First-principles data

DD-r2SCANH with spin-orbit coupling predicts that Zr₃Ti₆SbO₂₀ in P1, #1 has a calculated E_gap of 2.59 eV.
HSE06 gives Ba₅IrO₈ in P1̄, #2 a calculated E_gap of 2.03 eV.
r2SCAN gives Ni₂AlP in P2₁/c, #14 a calculated E_gap of 0.00 eV.
HSE06 gives SrGa₄O₇ in C2/c, #15 a calculated E_gap of 4.35 eV.
G0W0 with spin-orbit coupling gives Ag₂HgSiSeS₃ in Cm, #8 a calculated E_gap of 1.41 eV.
r2SCAN gives Sc2CoIn in Fm-3m a calculated E_gap of 0.00 eV.
G0W0 with spin-orbit coupling gives Mg2HgZnSe4 in I-42m a calculated E_gap of 2.44 eV.
DD-RSH-CAM with spin-orbit coupling predicts that CsCl-type rubidium fluoride has a calculated E_gap of 12.12 eV. In the lab, RbF (cubic NaCl, Fm-3m) shows a band gap of 10.0 eV.